When RbK4CuAs2 (R-3m) is calculated with r2SCAN, the arithmetic mean of the Voigt and Reuss shear moduli is 7.30 GPa, the Hill-averaged Young's modulus is 19.56 GPa, the elastic stiffness constant C11 is 39.34 GPa, the elastic stiffness constant C12 is 15.42 GPa and the elastic stiffness constant C13 is 6.44 GPa.